Task: estimate the r²SCAN+rVV10 shifted to the HSE06 gap result for monoclinic CdOH (C2/m).
Answer: n (λ = 589 nm, E at 15° to a) 2.41, refractive index n_b at 589 nm 2.42 and principal refractive index at 589 nm (axis inclined 11° to c) 2.57

Q: What does r²SCAN shifted to the HSE06 gap give for Dy2CuB8O16 (P21/c)?
A: The index of refraction for c-polarized light (589 nm) is 1.62, the index of refraction along a at a wavelength of 589 nm is 1.70 and the refractive index n_b at 589 nm is 1.70.

Q: What does r²SCAN shifted to the HSE06 gap give for CaCdPH (P63mc)?
A: The real part of the refractive index at 589 nm with the electric field perpendicular to c is 3.11 and the index of refraction for c-polarized light (589 nm) is 2.86.

Q: What does r²SCAN shifted to the HSE06 gap give for orthorhombic ZnSr3O4 (Cmmm)?
A: The index of refraction along a at a wavelength of 589 nm is 1.96, the refractive index n_b at 589 nm is 1.96 and the index of refraction for c-polarized light (589 nm) is 1.99.

Q: What does r²SCAN shifted to the HSE06 gap give for triclinic Y14Ge4O29F5 (P1)?
A: The principal refractive index at 589 nm approximately along b* is 1.97, the index of refraction along a at a wavelength of 589 nm is 2.02 and the principal refractive index at 589 nm (axis nearly normal to the ab plane) is 2.11.

Task: estimate the r²SCAN shifted to the HSE06 gap result for TlGeClF6 (P1).
Answer: refractive index at 589 nm in a direction 27° from the b axis 1.65, principal refractive index at 589 nm (axis inclined 18° to c) 1.73 and index of refraction along a at a wavelength of 589 nm 2.01

Task: estimate the r²SCAN shifted to the HSE06 gap result for trigonal Sr10P6O24S (P-3).
Answer: real part of the refractive index at 589 nm with the electric field perpendicular to c 1.71 and index of refraction for c-polarized light (589 nm) 1.72

Q: What does r²SCAN+U shifted to the HSE06 gap give for Ruddlesden–Popper Mn2Ca3O7 (Cmc21)?
A: The index of refraction along a at a wavelength of 589 nm is 2.46, the refractive index n_b at 589 nm is 2.54 and the index of refraction for c-polarized light (589 nm) is 2.53.

When ZrO2 (P21/c) is measured, the refractive index is 2.13 (monoclinic, at 589 nm).
Q: What does r²SCAN shifted to the HSE06 gap give for monoclinic zirconia (P21/c)?
A: The principal refractive index at 589 nm (axis inclined 9° to c) is 2.10, the refractive index n_b at 589 nm is 2.18 and the index of refraction at 589 nm approximately perpendicular to the bc-plane is 2.19.

Q: What does r²SCAN+rVV10 shifted to the HSE06 gap give for monoclinic C6H16Cl2N4O10 (P21/c)?
A: The principal refractive index at 589 nm (axis inclined 55° to c) is 1.58, the refractive index n_b at 589 nm is 1.62 and the n (λ = 589 nm, E at 17° to a) is 1.66.

Q: What does r²SCAN+rVV10 shifted to the HSE06 gap give for KInAl2Cl8 (R-3)?
A: The real part of the refractive index at 589 nm with the electric field perpendicular to c is 1.75 and the index of refraction for c-polarized light (589 nm) is 1.74.

Q: What does r²SCAN shifted to the HSE06 gap give for monoclinic Sr2CN2Br2 (C2/m)?
A: The refractive index n_b at 589 nm is 1.75, the principal refractive index at 589 nm (axis inclined 23° to c) is 1.76 and the n (λ = 589 nm, E at 16° to a) is 2.01.